Simulation summary

## aniline/Rh(111) (clean surface), coverage 1.01 per nm², intact
vdW-DF2 results
length of the shortest adsorbate-to-surface N-Rh bond: 2.33 Å